Computed values

Within PBEsol, the (010) surface of BaO3 (Aea2) (7.1 Å film) is found to have an ionisation energy of 4.43 eV.
Within PBEsol, the Nb3Se4 (0001) surface (P63/m) (8.6 Å slab) is found to have a γ_surf of 1.16 J/m².
Within HSE06+SOC, a barium dopant on a calcium site (Ba_Ca) in CaMgSc4O8 (R3m) (substitution level 1/4) is found to have a calculated largest eigenvalue gap in the neighborhood of the Fermi level of 5.181 eV and a calculated energy gap between occupied and unoccupied states of 5.181 eV.
Within HSE06, La substituting for Ti in rutile TiO2 (P42/mnm) (25% La) (remark: doubtful) is found to have a calculated largest eigenvalue gap in the neighborhood of the Fermi level of 2.580 eV. In the lab, undoped TiO2 (rutile, P42/mnm) shows a band gap of 3.0 eV.
Within HSE06+D3(BJ), neutral selenium on the tin site (Se_Sn) (site 2 of 2) in TaSn3Se8 (P-3m1) (36-atom supercell, referenced to the pure elements) (remark: doubtful: it includes the strain energy of another functional's geometry) is found to have a formation enthalpy of 2.14 eV.
NiAuIn2 (P-3m1) was studied in PBEsol, where its Debye temperature from elastic constants equals 205.4 K.
Within r²SCAN, the NaTaN2 (1 1 0) surface (I-42d) (15.0 Å slab) is found to have an ionisation energy of 3.92 eV.
Within PBEsol, a neutral aluminum self-interstitial (Al_i) in ordered Ga1.5Al0.5NAs (Cm) (32-atom host supercell) is found to have a near-Fermi-level density of states (DOS, window half-width ≈ 0.4 eV) of 0.150 states/eV per atom.